With DFT (PBEsol), we obtain for the (010) face of TiAl2 [#59] (5.6 Å thick film) a mean density of states in a window of roughly ±0.2 eV centred on E_F of 0.968 states/eV per atom.
Calculations on a neutral Ba antisite on the Mg site in Ba2SrMgO [#123] (30-atom supercell, elemental reference states) with HSE06 hybrid DFT (remark: doubtful: it includes the strain energy of another functional's geometry) yield a formation enthalpy of 1.69 eV.
Calculations on the (100) face of hafnium germanate [#113] (11.6 Å thick film) with HSE06 hybrid DFT yield a calculated minimum direct energy gap of 4.841 eV.
Calculations on the (010) face of RhCoCuAl3 [#38] (8.3 Å thick film) with DFT (PBEsol) yield a mean density of states in a window of roughly ±0.2 eV centred on E_F of 0.414 states/eV per atom.
Calculations on the (10-10) surface of FeCoNi2 [P-3m1] (6.4 Å film) with DFT (PBEsol) yield a mean density of states in a window of roughly ±0.2 eV centred on E_F of 1.087 states/eV per atom, an electron spin polarization in an energy window around E_F of -72.39 % and a maximum spin magnetic moment on a single atom of 2.764 μB.
Calculations on MgScMoO4 [#74] with r2SCAN meta-GGA yield a mean density of states in a window of roughly ±0.4 eV centred on E_F of 0.370 states/eV per atom.
With r2SCAN+SOC, we obtain for La2YRhPd2Sn3 [#38] a calculated band gap of 0.00 eV.
Calculations on a neutral Bi-on-Au antisite in SrAuBi [F-43m] (24-atom cell, from the pure elements) with DFT (PBEsol) yield a formation enthalpy of 2.02 eV.
With r2SCAN+D3(BJ), we obtain for a Zn-for-Pt substitution in L12 Pt3Sn (substituted fraction x = 1/24) (remark: doubtful) a substitution energy of -0.02 eV.
With r2SCAN meta-GGA, we obtain for the (100) face of CrB-type YGe (4.2 Å thick film) a γ_surf of 1.53 J m⁻².
With HLE17, we obtain for Cd substituting for Cu in Rb2NaCuF6 [Fm-3m] (1 in 4) a net spin magnetic moment per cell of 4.994 μB and a maximum spin magnetic moment on a single atom of 0.971 μB.
With r2SCAN meta-GGA, we obtain for a (001) film of NiAu (about 14 Å thick, with Cu for the outermost Au) a mean density of states in a window of roughly ±0.2 eV centred on E_F of 0.703 states/eV per atom, an electron spin polarization in an energy window around E_F of -53.10 % and a maximum spin magnetic moment on a single atom of 0.662 μB.
With DFT (PBEsol), we obtain for an Al-for-Zn substitution (site 2 of 2) in La4Zn3Si5 [#187] (substituted fraction x = 1/9) a mean density of states in a window of roughly ±0.4 eV centred on E_F of 0.443 states/eV per atom.
Calculations on a (110)-oriented film of FeCo5Al4 (≈8 Å thick, Al → Zn substitution at the outermost Al sites) with DFT (PBEsol) yield a mean nearest-neighbour (NN) spacing of 2.389 Å, a z_max − z_min of the atomic positions of 6.304 Å and a distance from a substituted site to the nearest host atom in the film of 2.457 Å.
With optB88-vdW, we obtain for an I-for-Te substitution (site 1 of 2) in mitrofanovite Pt3Te4 (substituted fraction x = 1/16) a mean density of states in a window of roughly ±0.4 eV centred on E_F of 0.367 states/eV per atom.
Calculations on the (110) face of HfAuAg [#123] (9.9 Å thick film) with SOGGA yield an electron work function of 4.48 eV.
Calculations on BaZn2O3 [Immm] with vdW-DF2 yield a calculated band gap of 1.83 eV.
With PET-OMat-S (machine-learned potential), we obtain for a Bi-for-Hg substitution in ordered Hg0.25Zn0.75O [#31] (substituted fraction x = 1/4) a substitution energy of -1.28 eV.
Calculations on Si15Cl [Cm] (middle pair) with HSE06 hybrid DFT yield a calculated widest band gap in the vicinity of the Fermi level of 0.540 eV and a calculated highest occupied to lowest unoccupied eigenvalue gap of 0.000 eV.
Calculations on a two-dimensional crystal of SnPt2Se6 [#162] (2-layer) with optB88-vdW yield a cleavage energy E_cl of 0.35 J m⁻².
With DFT (PBEsol), we obtain for Y5Cu4Ga [#123] a formation energy from the elements of -0.31 eV atom⁻¹.
Calculations on V8AlGe2 [C2/m] with DFT (PBEsol) yield a cell volume per atom of 13.3 Å^3/atom.
Calculations on ordered Sr3Al0.5Ga0.5O [#225] with WC (remark: doubtful: it includes the strain energy of another functional's geometry) yield a ΔH_mix relative to Sr3GaO (Pm-3m) and Sr3AlO (Pm-3m) of 0.491 meV atom⁻¹.
With r2SCAN+D3(BJ), we obtain for ordered Hf0.5Zr0.25Ti0.25S2 [#6] a harmonic mean of the directional hole effective masses of 0.723 m_0.
With vdW-DF-cx, we obtain for Sr8N4O [#216] a formation energy from the elements of -1.21 eV atom⁻¹.
Calculations on a Si-for-Ge substitution (site 2 of 7) in Sn5Ge7 [#8] (7.14% Si substitution) with DFT (PBEsol) yield a mean density of states in a window of roughly ±0.4 eV centred on E_F of 0.110 states/eV per atom.
Calculations on a neutral Zn vacancy in Pd8Zn2As [Immm] (33-atom cell) with DFT (PBEsol) yield a mean density of states in a window of roughly ±0.4 eV centred on E_F of 0.608 states/eV per atom.
Calculations on RhPtNi2 [#119] with r2SCAN meta-GGA yield a total magnetic moment per atom of 0.76 μ_B/atom.
With r2SCAN meta-GGA, we obtain for a neutral Co vacancy (14-fold site) in Ti4Co3Pd [R-3m] (32-atom cell) (remark: doubtful) an average outward displacement of the defect's nearest neighbors of -0.007 Å and a largest host-atom relaxation distance of 0.177 Å.
With DFT (PBEsol), we obtain for MgNiSi3 [#107] a mean density of states in a window of roughly ±0.4 eV centred on E_F of 0.351 states/eV per atom.
Calculations on a neutral missing Sr atom in SrPtAl6 [#123] (32-atom supercell, elemental reference states) with HSE06 hybrid DFT (remark: doubtful: it includes the strain energy of another functional's geometry) yield a formation enthalpy of 3.03 eV.
Calculations on a neutral Fe antisite on the Co site in FeCo2S4 [#141] (28-atom supercell, elemental reference states) with DFT-LDA (remark: doubtful: it includes the strain energy of another functional's geometry) yield a formation enthalpy of 0.13 eV.